Oxygen-site carbon paired with zirconium-site magnesium (CO–MgZr) in monoclinic zirconia (charge -1, spin 1/2, on the O site with 3 Zr at a mean 2.09 Å, about C1 symmetry, nucleus: Zr with 6 O at 2.10 to 2.29 Å and 1 C at 2.38 Å, 2.38 Å from the atom with the most spin) was studied in DD-PBE0 on HSE06 geometries (remark: this charge is never the stable one; the isotropic part lacks core polarization), where its Zr-91 spin-dipolar hyperfine constant A_dip (A∥ = A_iso + 2A_dip) equals -9.65 MHz.